compound  space group  theory  formation energy [eV/atom]
rubidium actinium neptunium oxide Rb3AcNp2O9  P-3m1, #164  r²SCAN+U  -2.9
cesium potassium mercury chloride CsK2HgCl5  Immm, #71  r²SCAN+rVV10  -1.8
intermetallic Ti2NbMo5  I4/mmm, #139  DFT-r2SCAN  -0.1
CaTiSeO6  P-31c, #163  DFT-r2SCAN  -2.2
francium rubidium gold antimonide Fr3Rb2AuSb2  R-3m, #166  r²SCAN+rVV10  -0.6
Ti3O5(SO3)  P1, #1  r²SCAN+U  -2.7
intermetallic Ca6MgAl2  Immm, #71  DFT-r2SCAN  -0.1
strontium cerium chromium oxide Sr2CeCrO6  P21/c, #14  r²SCAN+U  -3.0